calcium-substituted bulk AlN in the graphite-like hexagonal phase (sheets held planar, 12.5% of cations substituted, compensated by removing 4.17% of the nitrogen), unstressed, disorder represented by a single Al42Ca6N46 quasirandom cell; DFT-PBEsol (remark: the same calculation in HSE06 missed its lab check); computed VBM–CBM gap (counting any defect levels): 0.33 eV